compound; symmetry; system; functional; result
Ba2TmCu3O6; P4/mmm; -; r2SCAN+SOC; "electronic DOS in a window of about ±0.4 eV centered on the Fermi energy 0.545 states/eV per atom; maximum site-projected spin moment 1.747 Bohr magnetons; maximum on-site orbital magnetic moment (absolute value) 1.241 Bohr magnetons"
fluorite-type PtIn2; -; point defect Sc_In, site fraction 1/16; r2SCAN+SOC; electronic DOS in a window of about ±0.4 eV centered on the Fermi energy 0.425 states/eV per atom
cubic Laves phase ZrCo2; -; -; HISS; electronic DOS in a window of about ±0.4 eV centered on the Fermi energy 0.703 states/eV per atom
Ag3Au3O4; R-3m; -; SCAN; electronic DOS in a window of about ±0.4 eV centered on the Fermi energy 0.476 states/eV per atom